DFT results

compound	space group	case	method	remark	result
CsAgNpS$_{3}$	Cmcm	V$_{\mathrm{Cs}}^{0}$, Cs-rich	r²SCAN+rVV10	-	formation energy without structural relaxation 4.08 eV; change in net magnetic moment -1 μB
beta-Ga$_{2}$O$_{3}$	-	In$_{\mathrm{Ga}}$-Li$_{\mathrm{Ga}}$ pair	HSE06 hybrid DFT	-	spin magnetic moment in the -1 charge state 1 μB; spin magnetic moment in the -2 charge state 0 μB
V$_{3}$Co$_{20}$B$_{6}$	Fm-3m	(100)-oriented surface, outermost layer a half layer of V, subsurface B	r2SCAN meta-GGA	-	E$_{vac}$ − E$_{F}$ 4.38 eV
MgO	Fm-3m	Cr hopping between interstitial positions, rock-salt, q=+3, unpaired electrons: 3	r2SCAN meta-GGA	1 of the search's elastic bands or relaxations gave no result, which could hide a lower path; In r2SCAN a form with the displaced host atom further from the guest, or the host further rearranged, lies up to 0.8 eV below the lowest compact form	3D migration barrier 1.50 eV